Benchmark for cubic Zn(CN)2 (P-43m)

Density
- calculated, r2SCANh: 1.91 g/cm³
- calculated, r2SCAN: 1.91 g/cm³
- calculated, HSE06: 1.87 g/cm³
- expt.: 1.852 g/cm³ (C3, cubic)